DFT results

crystal, case, functional, height of its centre of mass above the sheet's mid-plane [Å], in-plane distance from the molecule's centre of mass to the defect centre [Å], molecular-axis tilt from the membrane normal [°], net molecular charge (Bader) [e], shortest C(molecule)–O(sheet) distance [Å], smallest molecule–sheet O···O distance [Å]
one CO2 molecule on free-standing monolayer h-BN with a triangular 16-atom hole (ten B and six N) whose 12 rim atoms are replaced by O, "the relaxed defect's two sides differ, and one is called the upper, in its physisorption well on the way in from above", r²SCAN+rVV10, -0.09, 1.76, 4, -0.01, 2.82, 3.05